Simulation summary

Within HSEsol, Ag7MnTiV7O8F32 in P1 (remark: the magnetic order is undecided) is found to have a largest atomic moment of 4.24 μB and a magnetisation of 0.08 T.

Within r2SCAN+U+rVV10, Cu1 O13 S4 in P2_1/c (remark: the magnetic order is undecided) is found to have a largest atomic moment of 0.79 μB, a magnetisation of 0.05 T and a lead of parallel spins over the best other order of 0.0 meV per magnetic atom.

B2 Fe2 Ge1 in Cmmm was studied in r²SCAN, where its largest atomic moment equals 1.70 μB, its magnetisation equals 0.82 T, its size of the spin polarisation at Fermi level equals 9 % and its lead of parallel spins over the best other order equals 20 meV per magnetic atom.

N7 Sc5 Ti4 in P-3m1 was studied in r²SCAN, where its largest atomic moment equals 0.51 μB, its magnetisation equals 0.00 T, its size of the spin polarisation at Fermi level equals 0.00 % and its lead of parallel spins over the best other order equals -24 meV per magnetic atom.

Within r2SCAN+U, La1 Mn1 O6 Sb1 in P312 is found to have a largest atomic moment of 2.63 μB, a magnetisation of 0.00 T and a lead of parallel spins over the best other order of -2 meV per magnetic atom.

Within r²SCAN, Ag7 Ga7 S12 Tc1 Te4 Zn1 in P1 is found to have a largest atomic moment of 3.24 μB, a magnetisation of 0.00 T and a lead of parallel spins over the best other order of -25 meV per magnetic atom.

Within r²SCAN, MnCo5GeSi in Pmmn is found to have a largest atomic moment of 3.24 μB, a magnetisation of 1.32 T, a size of the spin polarisation at Fermi level of 36 % and a lead of parallel spins over the best other order of 53 meV per magnetic atom.

ordered NbMnCo2Sb1.5As0.5 in C2 was studied in r²SCAN, where its largest atomic moment equals 3.91 μB, its magnetisation equals 0.47 T, its size of the spin polarisation at Fermi level equals 100 % and its lead of parallel spins over the best other order equals 57.1 meV per magnetic atom.

Al3 O12 Pr3 V2 in Ia-3d was studied in r²SCAN (remark: 4f moments left out; the magnetic order is undecided), where its largest atomic moment equals 1.55 μB, its magnetisation equals 0.19 T and its lead of parallel spins over the best other order equals 1 meV per magnetic atom.

Within r²SCAN, Bi3 O5 Ti10 in C2/m is found to have a largest atomic moment of 0.33 μB, a magnetisation of 0.00 T, a size of the spin polarisation at Fermi level of 0.00 % and a lead of parallel spins over the best other order of -5.2 meV per magnetic atom.

CrBO3 in Pnma was studied in HSE06, where its largest atomic moment equals 2.46 μB, its magnetisation equals 0.00 T and its lead of parallel spins over the best other order equals -2 meV per magnetic atom.

Within r2SCAN+rVV10, Ac2 Gd1 I2 K1 O4 in P4/mmm (remark: the magnetic order is undecided) is found to have a largest atomic moment of 6.92 μB, a magnetisation of 0.34 T and a lead of parallel spins over the best other order of 0.0 meV per magnetic atom.